First-principles data

Formula, Symmetry, Theory, D(E) averaged from about 0.4 eV below to about 0.4 eV above E_F [states/eV per atom]
InBi2Te, P-1, BLYP, 0.310